Computed values

KLuAg8Sb4 in C2/m (at 1.5 GPa) was studied in PET-OMAD-S (machine-learned potential), where its V/N equals 20.9 Å³ per atom.

orthorhombic Hf₂AlLiO₆ in Pmm2, no. 25 was studied in DFT (PBE), where its electron effective mass m* equals 0.49 mₑ.

tetragonal NiCoFe₂ in P4/mmm, no. 123 was studied in DFT (r2SCAN), where its near-Fermi-level density of states (DOS, window half-width ≈ 0.2 eV) equals 0.883 states/eV per atom, its spin polarisation near the Fermi level equals -69.54 % and its highest spin moment of any atom equals 3.062 Bohr magnetons.

Within LAK, W3Mo2 in I4/mmm is found to have a near-Fermi-level density of states (DOS, window half-width ≈ 0.2 eV) of 0.436 states/eV per atom.